Within r²SCAN+rVV10, Au3InBi [P-3m1] is found to have a formation energy of -0.1 eV per atom. Within rev-vdW-DF2, Cs3KCuCl5 [P4mm] is found to have a theoretical Eg of 3.3 eV. Within r²SCAN+rVV10, Nb2O4BrCl [P-1] is found to have a cell volume per atom of 17 A^3/atom. PbSnF8 [Cmmm] was studied in r²SCAN+rVV10, where its theoretical Eg^dir equals 2.92 eV. Ba2CuSi [R3m] was studied in r²SCAN, where its formation energy equals -0.3 eV per atom. Within HSE, NaLiMg2Cl6 [C2/m] is found to have a theoretical Eg of 7.1 eV. the LiAuO2(101) surface [I4_122] (another cut) was studied in r²SCAN+rVV10 (remark: may be polar), where its surface energy equals 1.4 J m⁻². Within r²SCAN, SrSm4S5F5 [I4/mmm] is found to have a ρ_calc of 5.87 g/cm3 and an E_hull (compound itself excluded from the hull) of 12 meV per atom. Within VASP (PBEsol), Cu2O, doped with 10^16 cm⁻³ N, grown at 875 °C with anion share 0.95 and 10^0 bar of hydrogen, annealed at 875 °C (remark: hydrogen from H2 or its compound with the anion, whichever gives it the lower chemical potential) is found to have a log10 of the free hole concentration p in cm⁻³ of 20.61. the K2Rh5B4(010) surface [Fmmm] was studied in r²SCAN, where its surface energy equals 0.9 J m⁻². Within vdW-DF3-opt2, CsCl-type cesium bromide [Pm-3m] is found to have a formation energy of -1.9 eV per atom. When it is measured, the formation enthalpy is -395 kJ/mol (298 K). Within our DFT code (r²SCAN), Ag-doped SnSe (10^19.3 cm⁻³) grown at 650 °C with an anion share of 1 is found to have a log10 of the free hole concentration p in cm⁻³ of 20.32, a thermal ionisation energy of the acceptor of 0.000865 eV, a log10 of the compensating charge concentration in cm⁻³ of 15.65 and a supersaturation in energy terms of -0.159 eV. Within RPBE, the Co2PtCu(0001) surface [R-3m] is found to have an E_ads of CH3 (RPBE) of 0.83 eV, an E_ads(C) from RPBE of 3.40 eV and an E_ads(C) − E_ads(CH3) (RPBE) of 2.57 eV. the ErOsSi(101) surface [Pnma] was studied in RPBE, where its RPBE E_ads(N2, molecular) equals -0.90 eV. GaSb strained by +0.6% was studied in GGA-PBEsol, where its excess energy over the binary phases equals 0.0 meV per atom. Within HSE, three-coordinate oxygen vacancy neighboring zirconium and aluminum in the polar HfO2 polymorph at a relative chemical potential Δμ(O) of −2 eV is found to have a thermal trap depth of the first electron of 1.99 eV, a defect relaxation energy for the first captured electron of 1.16 eV and an E_bind of 1.25 eV. Within our DFT code (rVV10), GeO2 with the ATS framework at 305 K and 8 bar (CF4 alone) is found to have a diffusion barrier of 3.56 RT and a common logarithm of the Henry constant in mmol per gram per bar of 1.81. DyFeNiSi2 [I-4m2] (no spin) was studied in r²SCAN, where its cell volume per atom equals 15 A^3/atom. Within HSE06 defect energies in mass action, 4H-SiC:Al ([Al] = 10^17.8 cm⁻³, growth temperature 1500 °C, anion share 1) is found to have a log10 of the free hole concentration p in cm⁻³ of 16.91 and a supersaturation in energy terms of -0.997 eV. Within r²SCAN, Sr7Ti6GeO21 [R-3] is found to have a ρ_calc of 5.27 g/cm3, an E_hull (compound itself excluded from the hull) of 2 meV per atom and an energy of cohesion of 6.30 eV per atom. Within r²SCAN+rVV10, CrTiO5 [Cc] is found to have a ρ_calc of 3.30 g/cm3 and an energy of cohesion of 5.66 eV per atom. Within r²SCAN, the Li2PdSb(111) surface [Fm-3m] is found to have a surface energy of 0.6 J m⁻². Within r²SCAN, EuScF5 [Immm] (remark: the magnetic order is undecided) is found to have a net spin moment of 1.0 Bohr magnetons per atom. Within r²SCAN+rVV10, sodium yttrium bromide (Na3YBr6) [Fddd] is found to have a cell volume per atom of 30 A^3/atom. Si-doped GaSb (10^20.38 cm⁻³) grown at 520 °C with an anion share of 0 was studied in our DFT code (r²SCAN) (remark: in holes, at the solubility limit), where its log10 of the maximum achievable doping in cm⁻³ equals 20.34. Within r²SCAN, Hf2IrAl3 [R-3m] is found to have a net spin moment of 0.0 Bohr magnetons per atom. VAu4 [I4/m] was studied in r²SCAN, where its formation energy equals -0.1 eV per atom. MgTiN2 [R-3m] was studied in r²SCAN, where its elastic shear modulus equals 170 GPa and its Young modulus equals 405 GPa. the ScB6S4(10-11) surface [R-3] was studied in r²SCAN, where its surface energy equals 0.7 J m⁻². Zn-doped CuI (10^16.5 cm⁻³) grown at 350 °C with an anion share of 0.7 was studied in HSE (33% exact exchange) with PBEsol spin-orbit shift, where its thermal ionisation energy of the acceptor equals 0.150 eV. Within r²SCAN+rVV10, PtSe [R-3m] is found to have a net spin moment of 0.0 Bohr magnetons per atom. Within PBE0, Li2Ca2O3 [R-3m] is found to have a theoretical Eg of 6.7 eV.